DFT results

formula & theory & remark & result \\
\hline
amorphous Si43Y34Al23 oxide & a learned potential & - & density 3.445 g/cm³; number density 74.169 atoms/nm³; mean coordination of the cations 4.935 \\
amorphous Al$_{0.38}$La$_{0.32}$Hf$_{0.3}$O$_{1.65}$ & r²SCAN+rVV10 & a learned potential made the glass & density 6.29 g/cm³ \\
amorphous Zr$_{0.39}$Al$_{0.37}$Hf$_{0.24}$O$_{1.81}$ & r²SCAN+rVV10 & a learned potential made the glass & density 5.828 g/cm³; Young's modulus 133.969 GPa; mean coordination of the cations 5.829; mean bond length 2.030 Å; formation energy -3.515 eV/atom \\
amorphous Co$_{0.75}$Hf$_{0.19}$Ga$_{0.06}$ & DFT (r2SCAN) & a learned potential made the glass & density 10.6 g/cm³ \\